At the linear response in r2SCAN level, hexagonal NSiZr2 (P63/mmc, #194) shows an electron-phonon mass enhancement parameter λ of 0.76.

According to linear response in r2SCAN, tetragonal intermetallic K2CdIn7 (P-4m2, #115) has an electron-phonon mass enhancement parameter λ of 0.49.